r²SCAN gives strontium substituting for silicon (Sr(Si)) in 3C-SiC (charge state +2, 2 unpaired electrons) an on-site IFC of Sr (softest axis) of 11.7 eV/Å², an on-site force constant of Sr along the intermediate principal axis of 11.7 eV/Å² and a maximum principal value of the onsite force-constant tensor Φii of the strontium atom of 12.5 eV/Å².
HSE predicts that Sr on Ga's site in wurtzite GaN in P63mc (charge -1) (remark: from a small supercell, whose images affect the defect strongly) has an on-site IFC of Sr (softest axis) of 14.6 eV/Å², an on-site force constant of Sr along the intermediate principal axis of 15.9 eV/Å² and a maximum principal value of the onsite force-constant tensor Φii of the strontium atom of 15.9 eV/Å².
HSE predicts that Sr on Mg's site in MgO in Fm-3m (neutral) has an isotropic on-site force constant of Sr of 20.3 eV/Å².
HSE gives strontium substituting for indium (Sr(In)) in bixbyite In₂O₃ in Ia3̄, cubic (In site with S₆ symmetry, charge state -1) an on-site IFC of Sr (softest axis) of 5.9 eV/Å², an on-site force constant of Sr along the intermediate principal axis of 14.1 eV/Å² and a maximum principal value of the onsite force-constant tensor Φii of the strontium atom of 14.1 eV/Å².